First-principles data

ordered CdS₀.₅Se₀.₅ (space group P4/nmm, #129)
functional: rev-vdW-DF2
mass density: 6.391 g/cm3
average distance from each atom to its closest neighbor: 2.724 Å
length of lattice vector a: 3.953 Å
cell parameter along the c axis: 11.17 Å
Cd-site bond length averaged over the 3 nearest neighbours: 2.767 Å

CoRuAl2 (space group P4/mmm)
functional: GGA-PBEsol
mass density: 7.227 g/cm3
average distance from each atom to its closest neighbor: 2.505 Å
length of lattice vector a: 2.913 Å
cell parameter along the c axis: 5.794 Å
Ru-site bond length averaged over the 14 nearest neighbours: 2.700 Å

Cd1 S1 (space group P6₃mc, #186)
functional: GGA-PBEsol
mass density: 4.856 g/cm3
average distance from each atom to its closest neighbor: 2.522 Å
length of lattice vector a: 4.120 Å
cell parameter along the c axis: 26.89 Å
Cd-site bond length averaged over the 4 nearest neighbours: 2.522 Å
measured: Cd1 S1 (greenockite, P63mc): density 4.8 g/cm³ (specific gravity of mineral)

Nb2TiO6 (space group P-3m1)
functional: GGA-PBEsol
mass density: 6.198 g/cm3
average distance from each atom to its closest neighbor: 2.074 Å
length of lattice vector a: 3.505 Å
cell parameter along the c axis: 8.304 Å
Nb-site bond length averaged over the 8 nearest neighbours: 2.121 Å

Ge1 O4 Zr1 (space group Cmmm, #65)
functional: GGA-PBEsol
remark: doubtful
mass density: 5.663 g/cm3

Nb1 Rb2 S6 Ta1 (space group Fm-3m, #225)
functional: GGA-PBE
mass density: 4.516 g/cm3
average distance from each atom to its closest neighbor: 2.646 Å
length of lattice vector a: 9.786 Å
Rb-site bond length averaged over the 12 nearest neighbours: 3.460 Å

Cl2 Fe1 P2 Ta1 (space group P-6m2, #187)
functional: PBE+D3(BJ)
mass density: 6.163 g/cm3
average distance from each atom to its closest neighbor: 2.401 Å
length of lattice vector a: 3.064 Å
cell parameter along the c axis: 12.25 Å
Cl-site bond length averaged over the 3 nearest neighbours: 2.523 Å

LaAg2 (space group P6/mmm)
functional: r²SCAN
mass density: 7.944 g/cm3
average distance from each atom to its closest neighbor: 2.959 Å
length of lattice vector a: 4.799 Å
cell parameter along the c axis: 3.717 Å
Ag-site bond length averaged over the 3 nearest neighbours: 2.771 Å